{"compound": "BeCdSSe", "space_group": "P3m1", "method": "PBEsol+D3(BJ)", "calculated direct band gap [eV]": 0.978}
{"compound": "SrAl2P2", "space_group": "P6_3/mmc", "system": "Ga-for-Al substitution (GaAl), 1/12 substitution", "method": "r2SCAN50", "remark": "doubtful", "calculated widest gap in the density of states around E_F [eV]": 2.578}
{"compound": "CdHg5O6", "space_group": "P-1", "method": "r2SCAN+D4", "remark": "doubtful: it includes the strain energy of another functional's geometry", "mixing energy relative to HgO and CdO in the C2/c structure [meV per atom]": 17.92}
{"compound": "In6N2P3As", "space_group": "Cm", "method": "HSE", "calculated E_LUMO − E_HOMO [eV]": 0.037}
{"compound": "Y2ScGa9", "space_group": "P4/mmm", "system": "Ti-for-Y substitution (TiY), 1/4 substitution", "method": "GGA-PBEsol", "density of electronic states g(E) within roughly 0.4 eV on either side of the Fermi level [states/eV per atom]": 0.384}
{"compound": "Hf4RuRh3", "space_group": "I4/mmm", "system": "(100) face, d_slab = 6.8 Å", "method": "HISS", "calculated band gap [eV]": 0.00}
{"compound": "Ga5NPAs3", "space_group": "Imm2", "system": "(100) surface, 7.6 Å film", "method": "HSE", "calculated band gap [eV]": 0.87}
{"compound": "W6Mo", "space_group": "I4/mmm", "system": "(101) face, d_slab = 9.4 Å", "method": "MS-PBEl", "work function φ [eV]": 3.92}
{"compound": "Y2RhAl4Ge2", "space_group": "I4/mmm", "system": "(100) face, d_slab = 8.3 Å", "method": "HISS", "calculated band gap [eV]": 0.00}
{"compound": "MgCd2Hg2Te5", "space_group": "R3m", "system": "(11-20) surface, 9.2 Å film", "method": "r²SCAN", "E_vac − E_CBM [eV]": 3.96}
{"compound": "Hf9In2Al", "space_group": "P4/mmm", "system": "neutral In vacancy (VIn), 24-atom supercell", "method": "HSEsol", "density of electronic states g(E) within roughly 0.4 eV on either side of the Fermi level [states/eV per atom]": 0.706}
{"compound": "CaHf2Ir2", "space_group": "I4/mmm", "method": "PET-OMat-S (machine-learned potential)", "incompressibility [GPa]": 115}
{"compound": "SrPdAuSi2", "space_group": "I-4m2", "system": "Ga-for-Si substitution (GaSi), 1/10 substitution", "method": "r²SCAN", "density of electronic states g(E) within roughly 0.4 eV on either side of the Fermi level [states/eV per atom]": 0.420}
{"compound": "Cd3HgS3Se", "space_group": "Cm", "system": "(010) surface, 6.3 Å film", "method": "GGA-PBEsol", "E_vac − E_CBM [eV]": 4.19}
{"compound": "ScZrRh6", "space_group": "P4/mmm", "system": "neutral Sc vacancy, 32-atom cell, from the pure elements", "method": "GGA-PBEsol", "energy of formation [eV]": 4.86}
{"compound": "Au2Ag", "space_group": "Cmcm", "method": "WC", "remark": "doubtful: it includes the strain energy of another functional's geometry", "ΔE_f [eV atom⁻¹]": -0.05}